At the MACE-MPA-0 (machine-learned potential) level, Rh4NiAgZn6 (I4/mmm) shows a GH of 55.94 GPa, an aggregate Young's modulus Y (VRH) of 148.4 GPa, a second-order elastic constant C11 of 247.3 GPa, a second-order elastic constant C12 of 59.62 GPa, a second-order elastic constant C13 of 121.1 GPa and a second-order elastic constant C33 of 181.3 GPa.